First-principles data

* Fd-3m Si_(1−x)In_x with x = 1.56% (7.7×10²⁰ substitutional In atoms per cm³), regularly spaced neutral dopants, constrained to the pristine r2SCAN cell, no SO coupling: TASK on r²SCAN geometries (remark: not checked against measurements) band velocity relative to the undoped band's (corrected for the array's band folding, at the Fermi surface) 0.96, spectral weight kept by the unfolded band (at the Fermi surface) 73 %, share of the band on In (at the Fermi surface) 10 %, share of the band on the replaced atom before doping (at the Fermi surface) 1.6 %
* InP (F-43m) with a substitutional sulfur concentration of 1.2×10²¹ cm⁻³ (6.25% of the phosphorus sublattice), periodically arranged neutral impurities, cell dimensions from r2SCAN+rVV10 for the undoped crystal, no spin-orbit interaction: LAK on r²SCAN geometries (remark: not checked against measurements; the band is ill-defined at some k-points) band velocity relative to the undoped band's (corrected for the array's band folding, at the Fermi surface) 0.97, spectral weight kept by the unfolded band (at the Fermi surface) 72 %, share of the band on S (at the Fermi surface) 6.3 %, share of the band on the replaced atom before doping (at the Fermi surface) 2.6 %
* Fd-3m Ge_(1−x)Al_x with x = 1.56% (6.8×10²⁰ substitutional Al atoms per cm³), periodically repeated neutral dopants, lattice constants fixed at the undoped r2SCAN values, no SOC, L-point conduction band edge: TASK on r²SCAN geometries (remark: not checked against measurements) band velocity relative to the undoped band's (corrected for the array's band folding, at the Fermi surface) 0.99, spectral weight kept by the unfolded band (at the Fermi surface) 96 %, share of the band on Al (at the Fermi surface) 1.5 %, share of the band on the replaced atom before doping (at the Fermi surface) 1.6 %
* hexagonal 2H-MoSe2 (P63/mmc) with Se sites 1.56% occupied by P (5.0×10²⁰ dopants/cm³), bulk layered material, ordered neutral dopants, lattice constants fixed at pristine r2SCAN+rVV10 values, SOC neglected: r²SCAN on r²SCAN+rVV10 geometries (remark: not checked against measurements; the mass is rough, as the band is strongly mixed) band velocity relative to the undoped band's (corrected for the array's band folding, at the Fermi surface) 0.84
* 3C-SiC (space group F-43m) doped with 1.5×10²¹ cm⁻³ Sn occupying 3.12% of the Si sites, regularly spaced neutral dopants, constrained to the pristine r2SCAN cell, no SO coupling: HSE06 on r²SCAN geometries (remark: not checked against measurements) band velocity relative to the undoped band's (corrected for the array's band folding, conduction band, at the level that one electron per dopant would reach) 0.99, spectral weight kept by the unfolded band (conduction band, at the level that one electron per dopant would reach) 97 %, share of the band on Sn (conduction band, at the level that one electron per dopant would reach) 3.2 %, share of the band on the replaced atom before doping (conduction band, at the level that one electron per dopant would reach) 2.2 %
* heavily antimony-doped β-Ga2O3 (C2/m) with dopants occupying 4.17% of the gallium sites (1.6×10²¹ atoms/cm³), dopants: neutral and periodic, site neighbors: 6 O, lattice: undoped r2SCAN, site symmetry: m, SOC: off: LAK on r²SCAN geometries (remark: not checked against measurements; another form is close in energy, and other methods may prefer it) band velocity relative to the undoped band's (corrected for the array's band folding, conduction band, at the level that one electron per dopant would reach) 0.94, spectral weight kept by the unfolded band (conduction band, at the level that one electron per dopant would reach) 81 %, share of the band on Sb (conduction band, at the level that one electron per dopant would reach) 3.5 %, share of the band on the replaced atom before doping (conduction band, at the level that one electron per dopant would reach) 2.1 %
* GaN (space group P63mc) with 1.39% Sn occupancy of the Ga sites (6.1×10²⁰ Sn atoms per cm³), regularly spaced neutral dopants, constrained to the pristine r2SCAN cell, no SO coupling: TASK on r²SCAN geometries (remark: not checked against measurements) band velocity relative to the undoped band's (corrected for the array's band folding, at the Fermi surface) 0.93, spectral weight kept by the unfolded band (at the Fermi surface) 82 %, share of the band on Sn (at the Fermi surface) 6.1 %, share of the band on the replaced atom before doping (at the Fermi surface) 0.5 %
* C-doped GaAs (F-43m, 6.9×10²⁰ cm⁻³, 3.12% of As sites substituted), regularly spaced neutral dopants, constrained to the pristine r2SCAN cell, no SO coupling: HSE06 on r²SCAN geometries (remark: not checked against measurements) band velocity relative to the undoped band's (corrected for the array's band folding, at the Fermi surface) 0.98, spectral weight kept by the unfolded band (at the Fermi surface) 96 %, share of the band on C (at the Fermi surface) 1.3 %, share of the band on the replaced atom before doping (at the Fermi surface) 2.3 %
* Al-doped 4H-SiC (P6₃mc, 1.56% of Si sites substituted, 7.6×10²⁰ cm⁻³), neutral impurity under periodic boundary conditions, hexagonal-layer site surrounded by 4 C, site-symmetry group 3m, cell held at the undoped r2SCAN lattice, without spin-orbit coupling: DFT (r2SCAN) (remark: not checked against measurements; another form is close in energy, and other methods may prefer it) band velocity relative to the undoped band's (corrected for the array's band folding, at the Fermi surface) 0.94, spectral weight kept by the unfolded band (at the Fermi surface) 83 %, share of the band on Al (at the Fermi surface) 2.0 %, share of the band on the replaced atom before doping (at the Fermi surface) 0.4 %
* Cd-doped InP (F-43m, 7.3×10²⁰ cm⁻³, 3.7% of In sites substituted), periodically arranged neutral impurities, cell dimensions from r2SCAN+rVV10 for the undoped crystal, no spin-orbit interaction: HSE06 on r²SCAN geometries (remark: not checked against measurements) band velocity relative to the undoped band's (corrected for the array's band folding, at the Fermi surface) 1, spectral weight kept by the unfolded band (at the Fermi surface) 93 %, share of the band on Cd (at the Fermi surface) 3.1 %, share of the band on the replaced atom before doping (at the Fermi surface) 1.0 %
* SiGe (F-43m) with Bi on 3.7% of the Ge sites (8.7×10²⁰ cm⁻³), ordered alloy, periodic array of neutral dopants, at the undoped r2SCAN lattice, no spin-orbit coupling: LAK on r²SCAN geometries (remark: not checked against measurements) band velocity relative to the undoped band's (corrected for the array's band folding, at the Fermi surface) 0.99, spectral weight kept by the unfolded band (at the Fermi surface) 92 %, share of the band on Bi (at the Fermi surface) 6.5 %, share of the band on the replaced atom before doping (at the Fermi surface) 2.0 %
* hexagonal ZnO (P63mc) with Y substituting for 2.78% of the Zn atoms (1.2×10²¹ cm⁻³), regularly spaced neutral dopants, constrained to the pristine r2SCAN cell, no SO coupling: HSE06 on r²SCAN geometries (remark: not checked against measurements) band velocity relative to the undoped band's (corrected for the array's band folding, at the Fermi surface) 1.02, spectral weight kept by the unfolded band (at the Fermi surface) 97 %, share of the band on Y (at the Fermi surface) 1.5 %, share of the band on the replaced atom before doping (at the Fermi surface) 1.3 %
* hexagonal 2H-MoSe2 (P63/mmc) with Mo sites 3.12% occupied by Re (5.0×10²⁰ dopants/cm³), bulk layered material, ordered neutral dopants, lattice constants fixed at pristine r2SCAN+rVV10 values, SOC neglected: r²SCAN on r²SCAN+rVV10 geometries (remark: not checked against measurements; the mass is rough, as the band is strongly mixed) band velocity relative to the undoped band's (corrected for the array's band folding, at the Fermi surface) 0.95
* Cd-doped InP (F-43m, 3.1×10²⁰ cm⁻³, 1.56% of In sites substituted), periodically arranged neutral impurities, cell dimensions from r2SCAN+rVV10 for the undoped crystal, no spin-orbit interaction: TASK on r²SCAN geometries (remark: not checked against measurements) band velocity relative to the undoped band's (corrected for the array's band folding, at the Fermi surface) 0.96, spectral weight kept by the unfolded band (at the Fermi surface) 91 %, share of the band on Cd (at the Fermi surface) 2.1 %, share of the band on the replaced atom before doping (at the Fermi surface) 0.4 %
* SiGe (F-43m) with Sn on 3.12% of the Si sites (7.3×10²⁰ cm⁻³), ordered alloy, periodic array of neutral dopants, at the undoped r2SCAN lattice, no spin-orbit coupling: DFT (r2SCAN) (remark: not checked against measurements) band velocity relative to the undoped band's (corrected for the array's band folding, conduction band, at the level that one electron per dopant would reach) 1, spectral weight kept by the unfolded band (conduction band, at the level that one electron per dopant would reach) 97 %, share of the band on Sn (conduction band, at the level that one electron per dopant would reach) 1.7 %, share of the band on the replaced atom before doping (conduction band, at the level that one electron per dopant would reach) 1.5 %
* 3C-SiC (space group F-43m) doped with 1.8×10²¹ cm⁻³ As occupying 3.7% of the Si sites, regularly spaced neutral dopants, constrained to the pristine r2SCAN cell, no SO coupling: DFT (r2SCAN) (remark: not checked against measurements) band velocity relative to the undoped band's (corrected for the array's band folding, at the Fermi surface) 0.99, spectral weight kept by the unfolded band (at the Fermi surface) 99 %, share of the band on As (at the Fermi surface) 4.9 %, share of the band on the replaced atom before doping (at the Fermi surface) 2.6 %
* Si-doped GaAs (F-43m, 3.4×10²⁰ cm⁻³, 1.56% of Ga sites substituted), regularly spaced neutral dopants, constrained to the pristine r2SCAN cell, no SO coupling: LAK on r²SCAN geometries (remark: not checked against measurements) band velocity relative to the undoped band's (corrected for the array's band folding, at the Fermi surface) 0.99, spectral weight kept by the unfolded band (at the Fermi surface) 97 %, share of the band on Si (at the Fermi surface) 5.8 %, share of the band on the replaced atom before doping (at the Fermi surface) 0.9 %
* In-doped SiGe (F-43m, 8.7×10²⁰ cm⁻³, 3.7% of Si sites substituted), chemically ordered alloy, periodic neutral impurities, r2SCAN lattice of the undoped host, spin-orbit coupling neglected: TASK on r²SCAN geometries (remark: not checked against measurements) band velocity relative to the undoped band's (corrected for the array's band folding, at the Fermi surface) 0.96, spectral weight kept by the unfolded band (at the Fermi surface) 75 %, share of the band on In (at the Fermi surface) 9.1 %, share of the band on the replaced atom before doping (at the Fermi surface) 1.5 %
* germanium (space group Fd-3m) with a substitutional tin concentration of 1.4×10²¹ atoms/cm³ (3.12 at.%), periodically repeated neutral dopants, lattice constants fixed at the undoped r2SCAN values, no SOC, L-point conduction band edge: HSE06 on r²SCAN geometries (remark: not checked against measurements) band velocity relative to the undoped band's (corrected for the array's band folding, conduction band, at the level that one electron per dopant would reach) 1, spectral weight kept by the unfolded band (conduction band, at the level that one electron per dopant would reach) 98 %, share of the band on Sn (conduction band, at the level that one electron per dopant would reach) 2.9 %, share of the band on the replaced atom before doping (conduction band, at the level that one electron per dopant would reach) 3.1 %
* InGaZnO4 (R3m) with H on 2.78% of the O sites (1.4×10²¹ cm⁻³), crystal with Ga and Zn in separate layers, periodic array of neutral dopants, site beside 1 Ga and 3 Zn, at the undoped r2SCAN lattice, site symmetry m, no spin-orbit coupling: LAK on r²SCAN geometries (remark: not checked against measurements) band velocity relative to the undoped band's (corrected for the array's band folding, at the Fermi surface) 0.90, spectral weight kept by the unfolded band (at the Fermi surface) 90 %, share of the band on H (at the Fermi surface) 0.6 %, share of the band on the replaced atom before doping (at the Fermi surface) 1.2 %
* InP (F-43m) with Si on 3.7% of the P sites (7.3×10²⁰ cm⁻³), periodic array of neutral dopants, at the undoped r2SCAN+rVV10 lattice, no spin-orbit coupling: LAK on r²SCAN geometries (remark: not checked against measurements) band velocity relative to the undoped band's (corrected for the array's band folding, at the Fermi surface) 0.97, spectral weight kept by the unfolded band (at the Fermi surface) 71 %, share of the band on Si (at the Fermi surface) 11 %, share of the band on the replaced atom before doping (at the Fermi surface) 2.7 %
* InAs (F-43m) with a substitutional magnesium concentration of 1.1×10²¹ cm⁻³ (6.25% of the indium sublattice), periodically arranged neutral impurities, cell dimensions from r2SCAN+rVV10 for the undoped crystal, no spin-orbit interaction: TASK on r²SCAN geometries (remark: not checked against measurements) band velocity relative to the undoped band's (corrected for the array's band folding, at the Fermi surface) 0.94, spectral weight kept by the unfolded band (at the Fermi surface) 97 %, share of the band on Mg (at the Fermi surface) 0.6 %, share of the band on the replaced atom before doping (at the Fermi surface) 1.6 %
* Sn-doped InAs (F-43m, 5.6×10²⁰ cm⁻³, 3.12% of In sites substituted), periodically arranged neutral impurities, cell dimensions from r2SCAN+rVV10 for the undoped crystal, no spin-orbit interaction: HSE06 on r²SCAN geometries (remark: not checked against measurements) band velocity relative to the undoped band's (corrected for the array's band folding, at the Fermi surface) 0.97, spectral weight kept by the unfolded band (at the Fermi surface) 81 %, share of the band on Sn (at the Fermi surface) 5.8 %, share of the band on the replaced atom before doping (at the Fermi surface) 1.9 %
* B-doped SiGe (F-43m, 7.3×10²⁰ cm⁻³, 3.12% of Ge sites substituted), chemically ordered alloy, periodic neutral impurities, r2SCAN lattice of the undoped host, spin-orbit coupling neglected: DFT (r2SCAN) (remark: not checked against measurements) band velocity relative to the undoped band's (corrected for the array's band folding, at the Fermi surface) 0.99, spectral weight kept by the unfolded band (at the Fermi surface) 98 %, share of the band on B (at the Fermi surface) 1.5 %, share of the band on the replaced atom before doping (at the Fermi surface) 1.9 %
* Ge-doped InP (F-43m, 6.1×10²⁰ cm⁻³, 3.12% of P sites substituted), periodically arranged neutral impurities, cell dimensions from r2SCAN+rVV10 for the undoped crystal, no spin-orbit interaction: TASK on r²SCAN geometries (remark: not checked against measurements; the mass is rough, as the band is strongly mixed) band velocity relative to the undoped band's (corrected for the array's band folding, at the Fermi surface) 0.99
* crystalline InGaZnO4 (R3m) at a substitutional Ti doping level of 3.1×10²¹/cm³ (In-site fraction 25%), Ga and Zn on separate crystal planes, periodically arranged neutral dopants, cell fixed to the undoped r2SCAN one, spin-orbit interaction omitted: DFT (r2SCAN) (remark: not checked against measurements; dopant states pin the Fermi level, so the carrier count is an estimate) band velocity relative to the undoped band's (corrected for the array's band folding, conduction band, at the level that 0.5 electrons per dopant would reach) 0.90, spectral weight kept by the unfolded band (conduction band, at the level that 0.5 electrons per dopant would reach) 89 %, share of the band on Ti (conduction band, at the level that 0.5 electrons per dopant would reach) 5.7 %, share of the band on the replaced atom before doping (conduction band, at the level that 0.5 electrons per dopant would reach) 6.2 %
* InGaZnO4 (R3m) with H on 6.25% of the O sites (3.1×10²¹ cm⁻³), crystal with Ga and Zn in separate layers, periodic array of neutral dopants, site beside 1 Ga and 3 Zn, at the undoped r2SCAN lattice, no spin-orbit coupling: DFT (r2SCAN) (remark: not checked against measurements) band velocity relative to the undoped band's (corrected for the array's band folding, at the Fermi surface) 0.79, spectral weight kept by the unfolded band (at the Fermi surface) 73 %, share of the band on H (at the Fermi surface) 1.2 %, share of the band on the replaced atom before doping (at the Fermi surface) 2.6 %
* heavily chlorine-doped β-Ga2O3 (C2/m) with dopants occupying 2.78% of the oxygen sites (1.6×10²¹ atoms/cm³), neutral dopant in a periodic supercell, site coordinated by 3 Ga (1 tetrahedral), undoped r2SCAN lattice parameters, Cs site symmetry, without SOC: HSE06 on r²SCAN geometries (remark: not checked against measurements) band velocity relative to the undoped band's (corrected for the array's band folding, at the Fermi surface) 1.03, spectral weight kept by the unfolded band (at the Fermi surface) 96 %, share of the band on Cl (at the Fermi surface) 1.5 %, share of the band on the replaced atom before doping (at the Fermi surface) 1.5 %
* InGaZnO4 (R3m) with Ta on 6.25% of the Ga sites (7.7×10²⁰ cm⁻³), crystal with Ga and Zn in separate layers, periodic array of neutral dopants, at the undoped r2SCAN lattice, no spin-orbit coupling: TASK on r²SCAN geometries (remark: not checked against measurements) band velocity relative to the undoped band's (corrected for the array's band folding, at the Fermi surface) 0.95, spectral weight kept by the unfolded band (at the Fermi surface) 93 %, share of the band on Ta (at the Fermi surface) 4.2 %, share of the band on the replaced atom before doping (at the Fermi surface) 1.2 %
* InAs (F-43m) with Si on 3.7% of the In sites (6.6×10²⁰ cm⁻³), periodic array of neutral dopants, at the undoped r2SCAN+rVV10 lattice, no spin-orbit coupling: LAK on r²SCAN geometries (remark: not checked against measurements; the band is ill-defined at some k-points) band velocity relative to the undoped band's (corrected for the array's band folding, at the Fermi surface) 0.90, spectral weight kept by the unfolded band (at the Fermi surface) 78 %, share of the band on Si (at the Fermi surface) 3.7 %, share of the band on the replaced atom before doping (at the Fermi surface) 2.4 %
* Ga-doped SiGe (F-43m, 3.7×10²⁰ cm⁻³, 1.56% of Si sites substituted), chemically ordered alloy, periodic neutral impurities, r2SCAN lattice of the undoped host, spin-orbit coupling neglected: LAK on r²SCAN geometries (remark: not checked against measurements) band velocity relative to the undoped band's (corrected for the array's band folding, at the Fermi surface) 0.97, spectral weight kept by the unfolded band (at the Fermi surface) 91 %, share of the band on Ga (at the Fermi surface) 3.3 %, share of the band on the replaced atom before doping (at the Fermi surface) 0.6 %
* heavily niobium-doped β-Ga2O3 (C2/m) with dopants occupying 8.33% of the gallium sites (3.2×10²¹ atoms/cm³), dopants: neutral and periodic, site neighbors: 6 O, lattice: undoped r2SCAN, site symmetry: m, SOC: off: DFT (r2SCAN) (remark: not checked against measurements; dopant states pin the Fermi level, so the carrier count is an estimate) band velocity relative to the undoped band's (corrected for the array's band folding, conduction band, at the level that 0.5 electrons per dopant would reach) 0.88, spectral weight kept by the unfolded band (conduction band, at the level that 0.5 electrons per dopant would reach) 78 %, share of the band on Nb (conduction band, at the level that 0.5 electrons per dopant would reach) 11 %, share of the band on the replaced atom before doping (conduction band, at the level that 0.5 electrons per dopant would reach) 4.1 %